Relaxed structures from a DFT study of Sn on Pd's site at the 1/2⟨110⟩ edge dislocation in Pd (Fm-3m)

They can include metastable forms and reference structures, such as a clean host or a free molecule. Learned potentials proposed many of the starting structures, and made any amorphous part.

The defect in the dipole's cell (Pd743Sn), relaxed in PBEsol with the first 502 atoms held:
744
Lattice="42.7653 0 0 0.0709 26.8455 2.3746 0 0 9.4982" pbc="T T T"
Pd 19.952 1.072 0.744
Pd 17.099 1.223 0.717
Pd 2.759 1.301 0.702
Pd 5.615 1.403 0.681
Pd 8.49 1.445 0.675
Pd 11.375 1.429 0.677
Pd 14.242 1.353 0.69
Pd 17.703 7.836 0.699
Pd 22.799 0.926 0.769
Pd 15.075 7.994 0.783
Pd 4.701 8.055 0.832
Pd 12.482 8.064 0.921
Pd 9.889 8.043 1.013
Pd 7.291 8.064 0.969
Pd 15.761 3.484 1.424
Pd 4.111 3.552 1.403
Pd 7.01 3.616 1.367
Pd 9.948 3.619 1.358
Pd 12.875 3.589 1.381
Pd 21.464 3.19 1.493
Pd 18.623 3.336 1.463
Pd 21.853 9.876 1.502
Pd 19.187 10.027 1.525
Pd 24.655 16.544 1.531
Pd 27.312 16.476 1.466
Pd 16.535 10.191 1.566
Pd 3.267 10.27 1.586
Pd 5.924 10.349 1.65
Pd 13.882 10.313 1.624
Pd 22.004 16.691 1.582
Pd 40.577 16.795 1.613
Pd 0.483 16.94 1.633
Pd 19.348 16.853 1.617
Pd 16.674 16.993 1.633
Pd 3.171 17.056 1.639
Pd 5.872 17.128 1.643
Pd 11.281 17.143 1.644
Pd 13.982 17.092 1.639
Pd 8.577 17.154 1.645
Pd 11.226 10.348 1.686
Pd 8.577 10.352 1.699
Pd 8.475 5.786 1.98
Pd 11.438 5.781 2
Pd 14.426 5.729 2.107
Pd 5.493 5.775 2.059
Pd 28.671 18.769 2.139
Pd 31.27 18.771 2.126
Pd 20.17 5.457 2.229
Pd 17.334 5.599 2.187
Pd 2.546 5.68 2.16
Pd 33.861 18.747 2.239
Pd 22.97 5.331 2.259
Pd 23.247 12.076 2.317
Pd 20.579 12.222 2.337
Pd 26.081 18.765 2.265
Pd 4.317 26.004 2.342
Pd 12.827 26.043 2.337
Pd 7.152 26.075 2.332
Pd 9.99 26.089 2.332
Pd 17.918 12.384 2.362
Pd 1.894 12.47 2.375
Pd 15.253 12.525 2.39
Pd 4.564 12.58 2.404
Pd 7.238 12.622 2.434
Pd 9.909 12.623 2.443
Pd 12.581 12.602 2.422
Pd 36.459 18.837 2.372
Pd 23.479 18.884 2.389
Pd 20.831 19.043 2.447
Pd 39.099 18.989 2.442
Pd 4.473 19.346 2.444
Pd 15.414 19.299 2.449
Pd 7.209 19.397 2.438
Pd 9.945 19.406 2.438
Pd 12.681 19.374 2.441
Pd 27.077 25.413 2.45
Pd 24.215 25.512 2.43
Pd 21.361 25.654 2.402
Pd 41.402 25.748 2.385
Pd 18.509 25.806 2.376
Pd 1.48 25.888 2.362
Pd 15.665 25.943 2.352
Pd 41.786 19.131 2.461
Pd 18.136 19.185 2.457
Pd 1.74 19.254 2.455
Pd 9.933 1.444 3.05
Pd 21.734 7.62 3.048
Pd 21.376 0.997 3.132
Pd 18.526 1.148 3.105
Pd 1.333 1.235 3.09
Pd 15.671 1.293 3.078
Pd 4.186 1.359 3.065
Pd 7.05 1.432 3.051
Pd 12.811 1.399 3.056
Pd 19.036 7.759 3.056
Pd 16.382 7.917 3.107
Pd 3.401 8 3.143
Pd 24.613 14.282 3.111
Pd 21.947 14.417 3.14
Pd 24.219 0.863 3.154
Pd 13.777 8.047 3.224
Pd 19.286 14.579 3.166
Pd 0.533 14.671 3.181
Pd 16.62 14.729 3.186
Pd 3.207 14.797 3.197
Pd 13.942 14.833 3.203
Pd 5.89 14.87 3.212
Pd 8.575 14.893 3.223
Pd 11.259 14.882 3.219
Pd 3.027 21.535 3.233
Pd 16.91 21.475 3.249
Pd 5.805 21.612 3.218
Pd 8.577 21.646 3.212
Pd 11.348 21.633 3.215
Pd 14.124 21.575 3.226
Pd 5.997 8.076 3.279
Pd 22.554 21.204 3.323
Pd 37.345 21.156 3.336
Pd 19.713 21.346 3.279
Pd 40.196 21.293 3.289
Pd 0.238 21.423 3.258
Pd 8.589 8.047 3.383
Pd 11.187 8.053 3.356
Pd 25.473 21.079 3.41
Pd 34.409 21.052 3.43
Pd 28.462 21.038 3.511
Pd 31.424 21.034 3.52
Pd 8.476 3.621 3.733
Pd 11.417 3.611 3.74
Pd 17.194 3.412 3.819
Pd 2.674 3.493 3.799
Pd 14.322 3.546 3.776
Pd 5.555 3.595 3.758
Pd 22.878 3.124 3.88
Pd 20.046 3.261 3.853
Pd 23.193 9.812 3.871
Pd 20.518 9.949 3.886
Pd 17.86 10.109 3.918
Pd 1.941 10.2 3.935
Pd 25.983 16.498 3.874
Pd 23.329 16.611 3.933
Pd 4.595 10.321 3.991
Pd 12.553 10.34 4.032
Pd 15.209 10.262 3.968
Pd 20.678 16.774 3.976
Pd 18.014 16.927 4.001
Pd 41.91 16.87 4
Pd 1.825 17.003 4.012
Pd 15.33 17.049 4.011
Pd 4.52 17.098 4.015
Pd 7.224 17.146 4.019
Pd 12.632 17.124 4.016
Pd 9.929 17.153 4.02
Pd 21.264 23.466 4.046
Pd 18.42 23.614 4.015
Pd 41.49 23.557 4.024
Pd 1.553 23.69 3.998
Pd 15.594 23.741 3.99
Pd 4.367 23.796 3.978
Pd 12.782 23.831 3.973
Pd 7.174 23.86 3.968
Pd 9.977 23.872 3.967
Pd 9.901 10.349 4.076
Pd 7.252 10.355 4.055
Pd 27.017 23.224 4.127
Pd 29.948 23.201 4.147
Pd 32.884 23.208 4.133
Pd 24.128 23.321 4.086
Pd 35.778 23.281 4.095
Pd 38.644 23.414 4.054
Pd 6.989 5.788 4.382
Pd 9.954 5.783 4.352
Pd 12.933 5.767 4.423
Pd 4.006 5.738 4.491
Pd 15.892 5.67 4.529
Pd 29.97 18.778 4.488
Pd 32.567 18.753 4.546
Pd 21.572 5.391 4.62
Pd 18.758 5.527 4.585
Pd 27.376 18.756 4.569
Pd 21.912 12.145 4.7
Pd 19.249 12.303 4.723
Pd 24.784 18.811 4.709
Pd 35.158 18.776 4.685
Pd 42.824 25.82 4.747
Pd 17.086 25.878 4.738
Pd 2.899 25.951 4.726
Pd 5.735 26.046 4.71
Pd 14.246 25.999 4.718
Pd 8.571 26.089 4.706
Pd 11.409 26.073 4.708
Pd 3.228 12.533 4.763
Pd 16.587 12.46 4.75
Pd 5.901 12.609 4.794
Pd 8.574 12.625 4.817
Pd 11.244 12.617 4.81
Pd 13.917 12.572 4.78
Pd 37.772 18.913 4.79
Pd 22.162 18.965 4.8
Pd 19.489 19.117 4.83
Pd 40.437 19.062 4.831
Pd 0.378 19.195 4.834
Pd 16.778 19.246 4.829
Pd 3.105 19.305 4.824
Pd 14.048 19.342 4.819
Pd 5.841 19.377 4.815
Pd 8.577 19.406 4.812
Pd 11.313 19.395 4.813
Pd 25.645 25.455 4.817
Pd 22.787 25.58 4.791
Pd 19.934 25.73 4.764
Pd 5.615 1.403 5.43
Pd 8.49 1.445 5.424
Pd 11.375 1.429 5.426
Pd 14.242 1.353 5.44
Pd 20.381 7.686 5.423
Pd 17.703 7.836 5.448
Pd 22.799 0.926 5.518
Pd 19.952 1.072 5.493
Pd 17.099 1.223 5.466
Pd 2.759 1.301 5.452
Pd 15.075 7.994 5.532
Pd 23.279 14.343 5.501
Pd 20.617 14.498 5.528
Pd 4.701 8.055 5.581
Pd 1.869 14.739 5.564
Pd 17.954 14.658 5.551
Pd 4.548 14.841 5.579
Pd 15.282 14.788 5.569
Pd 7.233 14.886 5.593
Pd 9.917 14.891 5.597
Pd 12.601 14.864 5.586
Pd 18.308 21.413 5.638
Pd 41.603 21.359 5.647
Pd 1.634 21.482 5.619
Pd 15.515 21.529 5.611
Pd 4.417 21.579 5.599
Pd 7.191 21.635 5.588
Pd 9.963 21.645 5.587
Pd 12.735 21.609 5.594
Pd 7.291 8.064 5.718
Pd 12.482 8.064 5.67
Pd 24 21.135 5.733
Pd 35.89 21.095 5.75
Pd 38.778 21.224 5.683
Pd 21.126 21.276 5.673
Pd 9.889 8.043 5.763
Pd 26.969 21.048 5.843
Pd 29.944 21.037 5.902
Pd 32.912 21.034 5.86
Pd 7.01 3.616 6.116
Pd 9.948 3.619 6.107
Pd 12.875 3.589 6.13
Pd 21.464 3.19 6.242
Pd 18.623 3.336 6.212
Pd 15.761 3.484 6.173
Pd 4.111 3.552 6.153
Pd 27.312 16.476 6.215
Pd 21.853 9.876 6.251
Pd 19.187 10.027 6.274
Pd 16.535 10.191 6.316
Pd 3.267 10.27 6.336
Pd 24.655 16.544 6.28
Pd 22.004 16.691 6.331
Pd 5.771 23.834 6.346
Pd 8.575 23.873 6.341
Pd 11.379 23.858 6.343
Pd 5.924 10.349 6.399
Pd 11.226 10.348 6.435
Pd 13.882 10.313 6.373
Pd 8.577 10.352 6.448
Pd 40.577 16.795 6.362
Pd 0.483 16.94 6.382
Pd 19.348 16.853 6.366
Pd 16.674 16.993 6.382
Pd 3.171 17.056 6.388
Pd 5.872 17.128 6.392
Pd 11.281 17.143 6.393
Pd 13.982 17.092 6.388
Pd 8.577 17.154 6.395
Pd 37.213 23.344 6.448
Pd 22.693 23.391 6.439
Pd 19.839 23.541 6.404
Pd 40.069 23.486 6.413
Pd 0.141 23.626 6.385
Pd 2.961 23.748 6.362
Pd 17.005 23.681 6.376
Pd 14.187 23.792 6.355
Pd 28.478 23.206 6.516
Pd 31.42 23.2 6.519
Pd 34.336 23.234 6.49
Pd 25.568 23.262 6.482
Pd 8.475 5.786 6.729
Pd 11.438 5.781 6.749
Pd 5.493 5.775 6.808
Pd 17.334 5.599 6.937
Pd 2.546 5.68 6.909
Pd 14.426 5.729 6.856
Pd 28.671 18.769 6.888
Pd 31.27 18.771 6.875
Pd 22.97 5.331 7.008
Pd 20.17 5.457 6.978
Pd 33.861 18.747 6.988
Pd 26.081 18.765 7.015
Pd 23.247 12.076 7.066
Pd 20.579 12.222 7.086
Pd 17.918 12.384 7.111
Pd 1.894 12.47 7.124
Pd 15.253 12.525 7.139
Pd 36.459 18.837 7.121
Pd 23.479 18.884 7.138
Pd 41.402 25.748 7.134
Pd 18.509 25.806 7.125
Pd 1.48 25.888 7.111
Pd 15.665 25.943 7.102
Pd 4.317 26.004 7.091
Pd 12.827 26.043 7.086
Pd 7.152 26.075 7.082
Pd 9.99 26.089 7.081
Pd 4.564 12.58 7.153
Pd 7.238 12.622 7.183
Pd 9.909 12.623 7.192
Pd 12.581 12.602 7.171
Pd 20.831 19.043 7.196
Pd 39.099 18.989 7.191
Pd 41.786 19.131 7.21
Pd 18.136 19.185 7.206
Pd 1.74 19.254 7.204
Pd 4.473 19.346 7.193
Pd 15.414 19.299 7.198
Pd 7.209 19.397 7.187
Pd 9.945 19.406 7.187
Pd 12.681 19.374 7.19
Pd 27.077 25.413 7.199
Pd 24.215 25.512 7.179
Pd 21.361 25.654 7.152
Pd 1.333 1.235 7.839
Pd 15.671 1.293 7.827
Pd 4.186 1.359 7.814
Pd 7.05 1.432 7.799
Pd 9.933 1.444 7.799
Pd 12.811 1.399 7.805
Pd 21.734 7.62 7.797
Pd 19.036 7.759 7.804
Pd 24.219 0.863 7.903
Pd 21.376 0.997 7.88
Pd 18.526 1.148 7.854
Pd 16.382 7.917 7.856
Pd 3.401 8 7.892
Pd 24.613 14.282 7.861
Pd 21.947 14.417 7.889
Pd 19.286 14.579 7.915
Pd 0.533 14.671 7.93
Pd 16.62 14.729 7.935
Pd 3.207 14.797 7.946
Pd 13.777 8.047 7.973
Pd 5.997 8.076 8.028
Pd 13.942 14.833 7.953
Pd 5.89 14.87 7.961
Pd 8.575 14.893 7.972
Pd 11.259 14.883 7.968
Pd 19.713 21.346 8.029
Pd 40.196 21.293 8.038
Pd 0.238 21.423 8.007
Pd 3.027 21.535 7.982
Pd 16.91 21.475 7.998
Pd 5.805 21.612 7.967
Pd 8.577 21.646 7.961
Pd 11.348 21.633 7.964
Pd 14.124 21.575 7.975
Pd 8.589 8.047 8.132
Pd 11.187 8.053 8.105
Pd 22.554 21.204 8.073
Pd 37.345 21.156 8.085
Pd 25.473 21.079 8.159
Pd 34.409 21.052 8.179
Pd 28.462 21.038 8.261
Pd 31.423 21.034 8.269
Pd 2.674 3.493 8.548
Pd 14.322 3.546 8.525
Pd 5.555 3.595 8.507
Pd 8.476 3.621 8.482
Pd 11.417 3.611 8.489
Pd 22.878 3.124 8.629
Pd 20.046 3.261 8.602
Pd 17.194 3.412 8.568
Pd 23.193 9.812 8.62
Pd 20.518 9.949 8.635
Pd 25.983 16.498 8.622
Pd 17.86 10.109 8.667
Pd 1.941 10.2 8.684
Pd 4.595 10.321 8.74
Pd 15.209 10.262 8.717
Pd 23.329 16.611 8.682
Pd 20.678 16.774 8.725
Pd 18.014 16.927 8.75
Pd 41.91 16.87 8.749
Pd 1.553 23.69 8.748
Pd 15.594 23.741 8.739
Pd 4.367 23.796 8.727
Pd 12.782 23.831 8.722
Pd 7.174 23.86 8.717
Pd 9.977 23.872 8.716
Pd 9.901 10.349 8.825
Pd 12.553 10.34 8.781
Pd 7.252 10.355 8.804
Pd 1.825 17.003 8.761
Pd 15.33 17.049 8.76
Pd 4.52 17.098 8.764
Pd 7.224 17.146 8.768
Pd 12.632 17.124 8.765
Pd 9.929 17.153 8.769
Pd 24.128 23.321 8.835
Pd 35.778 23.281 8.844
Pd 38.644 23.414 8.804
Pd 21.264 23.466 8.795
Pd 18.42 23.614 8.764
Pd 41.49 23.557 8.773
Pd 27.017 23.224 8.877
Pd 29.948 23.201 8.896
Pd 32.884 23.208 8.882
Pd 6.989 5.788 9.131
Pd 9.954 5.783 9.101
Pd 4.006 5.738 9.24
Pd 12.933 5.767 9.172
Pd 29.97 18.778 9.237
Pd 18.758 5.527 9.334
Pd 15.892 5.67 9.278
Pd 27.376 18.756 9.318
Pd 32.567 18.753 9.295
Pd 21.572 5.391 9.368
Pd 21.912 12.145 9.449
Pd 35.158 18.776 9.434
Pd 19.249 12.303 9.472
Pd 3.228 12.533 9.512
Pd 16.587 12.46 9.499
Pd 5.901 12.609 9.543
Pd 13.917 12.572 9.529
Pd 24.784 18.811 9.458
Pd 37.772 18.913 9.539
Pd 22.162 18.965 9.549
Pd 22.787 25.58 9.54
Pd 19.934 25.73 9.513
Pd 42.824 25.82 9.496
Pd 17.086 25.878 9.487
Pd 2.899 25.951 9.474
Pd 5.735 26.046 9.459
Pd 14.246 25.999 9.467
Pd 8.571 26.089 9.455
Pd 11.409 26.073 9.457
Pd 8.574 12.625 9.566
Pd 11.244 12.617 9.559
Pd 19.489 19.117 9.579
Pd 40.437 19.062 9.58
Pd 0.378 19.195 9.583
Pd 16.778 19.246 9.578
Pd 3.105 19.305 9.573
Pd 14.048 19.342 9.568
Pd 5.841 19.377 9.564
Pd 8.577 19.406 9.561
Pd 11.313 19.395 9.562
Pd 25.645 25.455 9.565
Pd 20.381 7.686 10.172
Pd 23.279 14.343 10.25
Pd 20.617 14.498 10.277
Pd 1.869 14.739 10.313
Pd 17.954 14.658 10.3
Pd 4.548 14.841 10.328
Pd 15.282 14.788 10.318
Pd 7.233 14.886 10.342
Pd 9.917 14.891 10.346
Pd 12.601 14.864 10.335
Pd 4.417 21.579 10.348
Pd 7.191 21.635 10.337
Pd 9.963 21.645 10.336
Pd 12.735 21.609 10.343
Pd 38.778 21.224 10.432
Pd 21.126 21.276 10.422
Pd 18.308 21.413 10.386
Pd 41.603 21.359 10.396
Pd 1.634 21.482 10.368
Pd 15.515 21.529 10.36
Pd 24 21.135 10.482
Pd 35.89 21.095 10.499
Pd 26.969 21.048 10.592
Pd 32.912 21.034 10.609
Pd 29.944 21.037 10.651
Pd 0.141 23.626 11.134
Pd 2.961 23.748 11.111
Pd 17.005 23.681 11.125
Pd 5.771 23.834 11.095
Pd 14.187 23.792 11.104
Pd 8.575 23.873 11.09
Pd 11.379 23.858 11.092
Pd 34.336 23.234 11.239
Pd 25.568 23.262 11.231
Pd 37.213 23.344 11.197
Pd 22.693 23.391 11.188
Pd 19.839 23.541 11.153
Pd 40.069 23.486 11.162
Pd 28.478 23.206 11.265
Pd 31.42 23.2 11.267
Pd 42.674 1.164 0.727
Pd 28.552 7.426 0.688
Pd 31.281 7.421 0.688
Pd 25.821 7.472 0.684
Pd 34.033 7.455 0.684
Pd 36.783 7.532 0.675
Pd 23.092 7.56 0.677
Pd 2.093 7.926 0.72
Pd 28.473 0.743 0.795
Pd 31.312 0.734 0.799
Pd 25.638 0.81 0.787
Pd 34.15 0.779 0.799
Pd 36.988 0.884 0.777
Pd 39.829 1.019 0.751
Pd 1.244 3.425 1.443
Pd 29.9 2.948 1.536
Pd 27.098 2.984 1.53
Pd 32.705 2.965 1.538
Pd 35.518 3.034 1.527
Pd 24.287 3.067 1.516
Pd 38.336 3.146 1.501
Pd 41.163 3.283 1.473
Pd 27.234 9.694 1.485
Pd 29.936 9.671 1.479
Pd 32.642 9.686 1.475
Pd 35.352 9.739 1.479
Pd 24.537 9.761 1.492
Pd 38.049 9.836 1.487
Pd 40.725 9.971 1.503
Pd 0.617 10.123 1.537
Pd 35.271 16.513 1.514
Pd 37.923 16.64 1.571
Pd 39.646 5.416 2.241
Pd 42.456 5.547 2.208
Pd 25.752 5.238 2.278
Pd 28.525 5.187 2.289
Pd 31.294 5.178 2.29
Pd 34.073 5.215 2.277
Pd 36.859 5.299 2.266
Pd 28.608 11.937 2.281
Pd 31.292 11.935 2.273
Pd 25.925 11.979 2.298
Pd 33.978 11.971 2.277
Pd 36.661 12.043 2.299
Pd 39.334 12.169 2.321
Pd 41.997 12.321 2.347
Pd 35.702 25.474 2.438
Pd 38.554 25.603 2.41
Pd 29.957 25.375 2.454
Pd 32.838 25.394 2.454
Pd 35.411 7.489 3.044
Pd 38.144 7.585 3.047
Pd 40.857 7.71 3.04
Pd 38.413 0.943 3.137
Pd 41.252 1.091 3.114
Pd 27.184 7.444 3.062
Pd 29.917 7.418 3.066
Pd 32.656 7.433 3.051
Pd 24.455 7.511 3.055
Pd 0.771 7.851 3.063
Pd 27.285 14.214 3.077
Pd 29.957 14.199 3.055
Pd 32.628 14.208 3.063
Pd 35.303 14.256 3.094
Pd 37.972 14.369 3.127
Pd 29.889 0.726 3.17
Pd 32.73 0.748 3.173
Pd 27.055 0.769 3.167
Pd 35.57 0.825 3.162
Pd 40.634 14.52 3.157
Pd 42.584 3.354 3.834
Pd 31.284 9.678 3.849
Pd 33.997 9.716 3.845
Pd 28.638 16.471 3.812
Pd 31.287 16.47 3.802
Pd 31.297 2.941 3.909
Pd 25.693 3.019 3.898
Pd 28.498 2.958 3.908
Pd 34.111 2.99 3.905
Pd 36.932 3.077 3.885
Pd 39.748 3.212 3.862
Pd 25.883 9.722 3.863
Pd 28.582 9.678 3.857
Pd 36.706 9.786 3.855
Pd 39.391 9.901 3.869
Pd 42.057 10.046 3.892
Pd 33.941 16.48 3.855
Pd 36.598 16.568 3.919
Pd 39.249 16.718 3.968
Pd 35.472 5.241 4.647
Pd 24.36 5.28 4.644
Pd 38.254 5.353 4.629
Pd 41.051 5.481 4.599
Pd 1.112 5.614 4.562
Pd 27.136 5.207 4.658
Pd 29.908 5.175 4.665
Pd 32.679 5.18 4.659
Pd 29.948 11.934 4.651
Pd 32.633 11.948 4.651
Pd 24.584 12.021 4.682
Pd 27.265 11.953 4.664
Pd 35.321 11.999 4.665
Pd 38 12.102 4.685
Pd 40.667 12.245 4.708
Pd 0.563 12.399 4.735
Pd 28.513 25.385 4.827
Pd 31.399 25.376 4.83
Pd 34.272 25.425 4.823
Pd 37.129 25.533 4.798
Pd 39.981 25.673 4.77
Pd 28.544 7.426 5.437
Pd 31.279 7.42 5.437
Pd 25.814 7.472 5.433
Sn 34.033 7.452 5.433
Pd 36.785 7.532 5.425
Pd 23.091 7.56 5.426
Pd 39.511 7.646 5.414
Pd 42.208 7.779 5.421
Pd 28.621 14.204 5.438
Pd 31.291 14.202 5.43
Pd 28.474 0.743 5.545
Pd 31.312 0.731 5.548
Pd 25.638 0.81 5.537
Pd 34.151 0.784 5.544
Pd 36.989 0.882 5.526
Pd 39.828 1.018 5.501
Pd 42.674 1.164 5.477
Pd 2.095 7.927 5.47
Pd 25.949 14.24 5.469
Pd 33.965 14.223 5.453
Pd 36.639 14.307 5.486
Pd 39.304 14.444 5.517
Pd 41.966 14.597 5.544
Pd 38.334 3.145 6.25
Pd 41.163 3.282 6.223
Pd 1.244 3.425 6.192
Pd 27.231 9.695 6.234
Pd 29.933 9.674 6.228
Pd 32.638 9.696 6.23
Pd 35.357 9.75 6.233
Pd 24.535 9.762 6.242
Pd 38.051 9.84 6.237
Pd 29.963 16.474 6.172
Pd 32.613 16.469 6.198
Pd 29.902 2.947 6.285
Pd 27.098 2.983 6.279
Pd 32.706 2.962 6.286
Pd 35.518 3.032 6.274
Pd 24.287 3.066 6.265
Pd 40.728 9.973 6.253
Pd 0.619 10.125 6.287
Pd 35.27 16.512 6.263
Pd 37.923 16.641 6.32
Pd 25.751 5.238 7.027
Pd 28.524 5.186 7.036
Pd 31.292 5.175 7.043
Pd 34.075 5.207 7.041
Pd 36.862 5.296 7.019
Pd 39.649 5.416 6.988
Pd 42.457 5.547 6.957
Pd 28.605 11.941 7.031
Pd 31.286 11.944 7.026
Pd 25.924 11.98 7.048
Pd 33.977 11.968 7.034
Pd 36.666 12.05 7.052
Pd 39.336 12.172 7.07
Pd 41.998 12.322 7.096
Pd 29.956 25.374 7.204
Pd 32.839 25.394 7.203
Pd 35.701 25.474 7.187
Pd 38.555 25.601 7.159
Pd 27.185 7.444 7.81
Pd 29.917 7.418 7.809
Pd 32.655 7.432 7.82
Pd 24.455 7.511 7.805
Pd 35.411 7.488 7.814
Pd 38.145 7.585 7.79
Pd 40.857 7.71 7.788
Pd 0.771 7.851 7.813
Pd 27.285 14.215 7.827
Pd 29.954 14.205 7.806
Pd 32.627 14.209 7.813
Pd 35.304 14.258 7.844
Pd 29.894 0.732 7.922
Pd 27.057 0.77 7.916
Pd 32.732 0.751 7.923
Pd 35.568 0.828 7.912
Pd 38.406 0.95 7.889
Pd 41.25 1.092 7.863
Pd 37.974 14.374 7.877
Pd 40.635 14.521 7.906
Pd 25.694 3.019 8.648
Pd 36.923 3.087 8.64
Pd 39.745 3.214 8.611
Pd 42.583 3.354 8.583
Pd 25.884 9.722 8.612
Pd 28.585 9.678 8.604
Pd 31.288 9.675 8.601
Pd 33.998 9.709 8.608
Pd 36.704 9.784 8.608
Pd 39.389 9.901 8.616
Pd 42.055 10.046 8.641
Pd 28.638 16.473 8.561
Pd 31.287 16.472 8.552
Pd 33.941 16.481 8.604
Pd 28.501 2.96 8.657
Pd 31.305 2.951 8.663
Pd 34.111 2.989 8.664
Pd 36.598 16.569 8.668
Pd 39.249 16.719 8.718
Pd 41.048 5.481 9.348
Pd 1.11 5.614 9.311
Pd 27.139 5.207 9.407
Pd 29.91 5.178 9.414
Pd 32.683 5.193 9.415
Pd 24.362 5.28 9.393
Pd 35.466 5.254 9.404
Pd 38.251 5.356 9.378
Pd 29.948 11.934 9.399
Pd 32.633 11.946 9.4
Pd 24.584 12.02 9.432
Pd 27.265 11.953 9.413
Pd 35.321 11.998 9.414
Pd 38.001 12.102 9.434
Pd 40.667 12.245 9.457
Pd 0.563 12.399 9.485
Pd 37.128 25.534 9.548
Pd 39.979 25.675 9.521
Pd 28.515 25.387 9.577
Pd 31.4 25.377 9.579
Pd 34.272 25.427 9.572
Pd 39.502 7.644 10.163
Pd 42.201 7.779 10.17
Pd 25.948 14.24 10.218
Pd 28.621 14.203 10.187
Pd 31.291 14.201 10.179
Pd 33.966 14.227 10.199
Pd 36.639 14.305 10.235
Pd 39.305 14.443 10.266
Pd 41.967 14.597 10.294
Pd 29.962 16.473 10.922
Pd 32.612 16.469 10.947
